MgZn4O5 in R3m, Ga substituting for Zn (site 3 of 4), 25% Ga by PBE → lattice constant a 3.308 Å, lattice constant c 40.14 Å, mean distance from the doped site to its 4 nearest neighbours 1.998 Å, change in volume per atom 2.674 %
Hf$_2$ZrC$_3$(10$\bar{1}$0) surface in No. 164, film 8.6 angstroms in thickness by PBE → surface energy 3.9 J/m²
PbSnSTe(11$\bar{2}$0) surface in No. 160, film 8.8 angstroms in thickness by PBE → mean distance to the nearest neighbour 2.768 Å, distance between the film's outermost nuclei 6.885 Å, shortest distance between two atoms 2.632 Å
Pd$_3$Li in No. 221, lead-for-lithium substitution, 1 in every 8 substituted by PBE → lattice constant a 3.920 Å, mean distance from the doped site to its 12 nearest neighbours 2.838 Å, change in volume per atom 2.662 %
AlIn in No. 123 by AM05 → density of states within about 0.4 eV of the Fermi level 0.436 states/eV per atom, highest zone-centre vibration of the computed cell 198.4 cm⁻¹, Drude plasma energy (mean over directions) 12.01 eV, Drude plasma energy (in the basal plane) 11.61 eV, Drude plasma energy (along c) 12.78 eV, resistivity times mean free path, ρλ (mean over directions) 5.625 10⁻¹⁶ Ω m²
PbCdSnTe$_2$Se in No. 8 by PBEsol → energy of mixing from PbCdSnTe3 and PbCdSnSe3 in the Cm structure 14.39 meV/atom
Ta$_3$Mo$_3$Al$_2$C$_4$ in No. 156 by PBE → density of states within about 0.4 eV of the Fermi level 0.429 states/eV per atom
GeSi$_5$N$_8$ in No. 6, neutral silicon monovacancy (site 2 of 5), 28 atoms per supercell by PBE → mean outward shift of the defect site's first shell of neighbours 0.121 Å, largest shift of a host atom 0.165 Å
MnFeTe2 in P-3m1, (10-10) surface, 10.8 Å film by PBE → mean distance to the nearest neighbour 2.602 Å, distance between the film's outermost nuclei 9.635 Å, shortest distance between two atoms 2.507 Å
GaN in R-3m, (11-20) surface, 9.4 Å film by LDA → ionization energy 4.6 eV; vs observed: GaN (P63mc): ionisation energy = 7.5 eV (p-type; sum of electron affinity and band gap)
Ga$_2$AlP$_3$(100) surface in No. 119, film 7.7 angstroms in thickness by PBEsol+D3(BJ) → ionization energy 5.5 eV
K$_2$TaNbO$_6$ in No. 225, neutral tantalum-on-niobium antisite defect, 40 atoms per supercell by r2SCAN → mean outward shift of the defect site's first shell of neighbours 0.000 Å, largest shift of a host atom 0.004 Å